crystal	symmetry	system	method	remark	calculated electronic band gap [eV]	measured
MgRh₂Si	Fm-3m	-	HSE12	-	0.0	-
ScZrAg₄Ga₂	P-6m2	using the ScZrPd₄Ga₂ cell parameters	HSEsol	-	0.0	-
RbBa₂TaO₅	Immm	-	GW (G0W0@HSE06)	-	5.1	-
ScInSe₂	P6₃/mmc	using the ScInS₂ cell parameters	HSE06 hybrid DFT	doubtful	0.2	-
Be₂CdSSe₂	Cmc2₁	-	PBE0	-	4.3	-
Si2GeSn	R3m	+2.4% biaxial strain in the (0001) plane, other dimensions held	HSE06 hybrid DFT	-	0.3	-
Ca4P2ClBr	P2/m	-	DSH	-	3.0	-
ordered Cd₀.₂₅Zn₀.₇₅Se₀.₇₅Te₀.₂₅	R3m	-	DFT-LDA	-	0.7	-
ordered Ta₀.₅Nb₀.₅Co₂Al₃	I4/mmm	-	HISS	-	0.0	-
Cu₂MnSiSe₄	Fmm2	-	HSE06 hybrid DFT	-	1.8	-
La₂OSe₂	Ibam	-	DFT (PBEsol)	-	0.6	-
LiNbO3-type ZnSnO3	R3c	+1.5% uniaxial strain along [0001]	PBEsol+D3(BJ)	-	1.2	unstrained ZnSnO3 (R3c): band gap 3.4 eV
Mg₃Zn₃S₂Te₄	P3m1	using the Cd₃Zn₃S₂Te₄ cell parameters	HISS	-	1.8	-
ZnPbO₃	R-3	-	HSE06 hybrid DFT	-	1.4	-
Ag₂CdSnBr₆	R3	using the Na₂CdSnBr₆ cell parameters	PBEsol+D3(BJ)	-	1.9	-
AlB4N4P	R3m	-	HSE12s	-	0.5	-
Hg₄SnPb₃S₄	P3m1	-	HSE12s	doubtful: it relaxed to a cell whose proportions differ from the given one's by over 8%	0.8	-
NbRuRhAl	P4mm	-	OFR2	-	0.0	-
Lu₂ScInGaN₅	Imm2	-	DFT-LDA	-	1.0	-
PbZn₂CdSe₂Te₂	Cm	-	HISS	doubtful: the k-points may have missed a band edge, or a crossing of bands	1.8	-
ordered In₀.₅Ga₀.₅As₀.₅P₀.₅	P-4m2	-1.5% strain applied along the [001] axis	HSE06 hybrid DFT	-	1.2	-
K₂PtS₂	Immm	-	HSE06 hybrid DFT	-	2.4	-
Ag₂TlPO₄	I-42m	-	HLE16	-	3.8	-
InAl₅As₃Sb₃	P3m1	-	HSE06 hybrid DFT	-	1.0	-
Ti₆InBi	P-6m2	-	PBEsol+DMFT	-	0.0	-
Ba₄PbO₅	I4	-	r2SCAN+rVV10	-	2.6	-
Sr2Mn2OTe2F2	I4/mmm	-1.5% uniaxial strain along [110], other dimensions held	sX-LDA	-	2.8	-
Ca₂Rh₃As	R-3m	ε_biax = -1% in the (0001) plane	mBEEF	-	0.0	-
VCrPt₄	Pmmm	-	HSE06 hybrid DFT	-	0.0	-
SrScZn₂Ga₂	P-3m1	using the SrYZn₂Ga₂ cell parameters	HISS	-	0.0	-
TaNb3Mo4	Pmm2	-	r2SCAN+D3(BJ)-ATM	-	0.0	-
Al₆PAs₂Sb₃	P3m1	(0001) plane strained biaxially by +1.5%, remaining dimensions unchanged	HSE06 hybrid DFT	-	0.9	-